First-principles data

PbSnNb$_{10}$ [C2/m, monoclinic], -1.5% uniaxial strain along [100] by r2SCAN meta-GGA → lowest optical phonon at the zone centre (negative if imaginary) 61.59 cm⁻¹